Calculated properties

pristine Ru(0001), reaction HfCp(NMe2)3 → Hf(C5H5)(NMe2)2* + NMe2* (HfCp(NMe2)3 = (cyclopentadienyl)tris(dimethylamido)hafnium) at a full inhibitor layer of butyl(dimethylamino)dimethylsilane (bound by SiMe2(nBu)(NMe2) → SiC8H20N* + ½ H2; 1.9 per nm²), supercell area 1.57 nm², p$_{gas}$ = 10 Pa | transition-state theory on optB88-vdW//r2SCAN+rVV10 (remark: not checked against measurements; the inhibitors move aside, over an unknown barrier; with estimated vibrations) | common logarithm of the forward reaction rate coefficient (per second, from the adsorbed state) at 250 °C: -15.7
amorphous HfO2 with 6.7 OH per nm², reaction [C3H7O]* + Hf(NMe2)4 → NMe2* + [C3H7O]Hf(NMe2)3 (Hf(NMe2)4 = tetrakis(dimethylamido)hafnium) at a full inhibitor layer of isopropanol (bound by iPrOH + OH* → C3H7O* + H2O; 5.0 per nm²), less one molecule per cell,, 1.19 nm² cell, gas at 10 Pa | transition-state theory on ωB97M-V//r2SCAN+rVV10 (remark: not checked against measurements; an unconfirmed saddle; one patch of a glass that a learned potential made; with estimated vibrations) | common logarithm of the forward reaction rate coefficient (per second, from the adsorbed state) at 250 °C: -19.3
methylated amorphous SiO2 (a model of SiOCH), with 2.8 Si-CH3 and 1.4 OH per nm², carrying the product of O-H* + CoCp(CO)2 → O-Co(CO)2* + CpH, reaction Co(CO)2* + H2 → CoH(CO)2* + H* (with that H on an atom that held the fragment), supercell area 1.45 nm², p$_{gas}$ = 10 Pa | transition-state theory on ωB97M-V//r2SCAN+rVV10 (remark: not checked against measurements; one patch of a glass that a learned potential made; the slab may have a lower form; with estimated vibrations) | common logarithm of the forward reaction rate coefficient (per second, from the adsorbed state) at 250 °C: 7.7
bare Cu(111), reaction HfCp2Me2 → HfC11H13* + CH3* (HfCp2Me2 = bis(cyclopentadienyl)dimethylhafnium) at a full inhibitor layer of 3-hexyne (bound by hexyne → C6H9* + ½ H2; 2.7 per nm²), 1.48 nm² cell, gas at 10 Pa | transition-state theory on rev-vdW-DF2//r2SCAN+rVV10 (remark: not checked against measurements; a higher saddle may lie on the way; a surface atom is drawn up, over an unknown barrier; an unconfirmed saddle; with estimated vibrations) | common logarithm of the forward reaction rate coefficient (per second, from the adsorbed state) at 250 °C: -23.8
disordered RuO$_{2}$ layer on Ru(0001), with 3.8 OH per nm² (a model of ruthenium's native oxide), reaction Ti(NMe2)4 → Ti(NMe2)3* + NMe2* (Ti(NMe2)4 = tetrakis(dimethylamido)titanium), supercell area 1.57 nm², p$_{gas}$ = 10 Pa | transition-state theory on rev-vdW-DF2//r2SCAN+rVV10 (remark: this method missed its lab check on sticking probabilities; includes a change of the surface's moments; includes a rearrangement of the surface; its electronic state is in doubt; one patch of a glass that a learned potential made; other bonds change too; with estimated vibrations) | common logarithm of the forward reaction rate coefficient (per second, from the adsorbed state) at 250 °C: -2.2
native oxide of molybdenum, modeled as amorphous MoO$_{3}$ with 4.1 OH per nm², reaction O-H* + HfCl4 → O-HfCl3* + HCl at a full inhibitor layer of ethanol (bound by EtOH + OH* → C2H5O* + H2O; 3.4 per nm²), supercell area 1.46 nm², p$_{gas}$ = 10 Pa | transition-state theory on HSE06-D3(BJ)//r2SCAN+rVV10 (remark: not checked against measurements; from a constrained structure, not a true saddle; one patch of a glass that a learned potential made; with estimated vibrations) | common logarithm of the forward reaction rate coefficient (per second, from the adsorbed state) at 250 °C: 1.3
bare W(110), reaction [C4H9S]* + Hf(NEtMe)4 → NEtMe* + [C4H9S]Hf(NEtMe)3 (Hf(NEtMe)4 = tetrakis(ethylmethylamido)hafnium) at a full inhibitor layer of butanethiol (bound by BuSH → C4H9S* + ½ H2; 6.1 per nm²), less one molecule per cell,, 1.48 nm² cell, gas at 10 Pa | transition-state theory on rev-vdW-DF2//r2SCAN+rVV10 (remark: not checked against measurements; from a constrained structure, not a true saddle; the reference layer relaxed to a lower form; with estimated vibrations) | common logarithm of the forward reaction rate coefficient (per second, from the adsorbed state) at 250 °C: -68.2
clean TiN(100) surface, reaction RuCpEt(CO)2 → Ru(C5H5)Et(CO)* + CO* (RuCpEt(CO)2 = dicarbonyl(cyclopentadienyl)(ethyl)ruthenium) at a full inhibitor layer of bis(dimethylamino)dimethylsilane (bound by SiMe2(NMe2)2 → SiC4H12N* + C2H6N*; 1.1 per nm²), supercell area 1.78 nm², p$_{gas}$ = 10 Pa | transition-state theory on optB88-vdW//r2SCAN+rVV10 (remark: not checked against measurements; from a constrained structure, not a true saddle; its electronic state is in doubt; with estimated vibrations) | common logarithm of the forward reaction rate coefficient (per second, from the adsorbed state) at 250 °C: -0.5
product state of O-H* + MoO$_{2}$Br$_{2}$ → O-MoO$_{2}$Br* + HBr on hydroxylated monoclinic ZrO$_{2}$($\bar{1}$11) (4.5 bridging OH nm⁻²), reaction MoO2Br* + H2 → (MoO2Br·H2)* (with its H-H bond parted), supercell area 1.33 nm², p$_{gas}$ = 10 Pa | transition-state theory on rev-vdW-DF2//r2SCAN+rVV10 (remark: not checked against measurements; with estimated vibrations) | common logarithm of the forward reaction rate coefficient (per second, from the adsorbed state) at 250 °C: -4.9
bare amorphous Al$_{2}$O$_{3}$ surface, reaction [C6H6N]* + HfCl4 → Cl* + [C6H6N]HfCl3 at a full inhibitor layer of aniline (bound by aniline → C6H6N* + H*; 2.7 per nm²), less one molecule per cell,, supercell area 1.11 nm², p$_{gas}$ = 10 Pa | transition-state theory on rev-vdW-DF2//r2SCAN+rVV10 (remark: not checked against measurements; from a constrained structure, not a true saddle; one patch of a glass that a learned potential made; the products lie above the transition state; with estimated vibrations) | common logarithm of the forward reaction rate coefficient (per second, from the adsorbed state) at 250 °C: -2.8
hydroxylated rutile SnO2(110), with 4.7 terminal OH and 4.7 bridging OH per nm², reaction O-[C3H9Si]* + MoCl5 → O-MoCl4* + [C3H9Si]Cl at a full inhibitor layer of (dimethylamino)trimethylsilane (bound by SiMe3(NMe2) + H* → SiC3H9* + C2H7N; 2.3 per nm²), 1.29 nm² cell, gas at 10 Pa | transition-state theory on rev-vdW-DF2//r2SCAN+rVV10 (remark: not checked against measurements; from a constrained structure, not a true saddle; sensitive to the slab's thickness; with estimated vibrations) | common logarithm of the forward reaction rate coefficient (per second, from the adsorbed state) at 400 °C: -12.2
bare cubic TaN(100), distorted, reaction Hf(OiPr)4 → Hf(OiPr)3* + OiPr* (Hf(OiPr)4 = tetraisopropoxohafnium), 1.54 nm² cell, gas at 10 Pa | transition-state theory on optB88-vdW//r2SCAN+rVV10 (remark: r2SCAN+rVV10 missed its lab check on sticking probabilities; a structure isn't fully relaxed; its electronic state is in doubt; the ideal slab's distortion is peculiar to this cell; with estimated vibrations) | common logarithm of the forward reaction rate coefficient (per second, from the adsorbed state) at 250 °C: -3.9
bare C54-TiSi2(001), reaction Hf(NMe2)4 → C8H23HfN4* + H* (by C-H scission; Hf(NMe2)4 = tetrakis(dimethylamido)hafnium) at a full inhibitor layer of aniline (bound by aniline → C6H6N* + H*; 4.5 per nm²), 1.57 nm² cell, gas at 10 Pa | transition-state theory on r2SCAN+rVV10 (remark: not checked against measurements; a higher saddle may lie on the way; the inhibitors move aside, over an unknown barrier; the slab has a lower form; with estimated vibrations) | common logarithm of the forward reaction rate coefficient (per second, from the adsorbed state) at 250 °C: -17.0 | log10 k$_{r}$ (reverse reaction, k$_{r}$ in s⁻¹) at 250 °C: 3.6 | decadic logarithm of the reaction probability per incident molecule at 250 °C: -30.9